Within r2SCAN+rVV10, K3ScSb2S6 (C2/m) is found to have an energy separation between the two highest valence bands of 0.42 eV.